Simulation summary

When B2 Ru3 U1 in P6/mmm is calculated with DFT (r2SCAN), the density of states at the Fermi energy is 0.54 per eV per atom.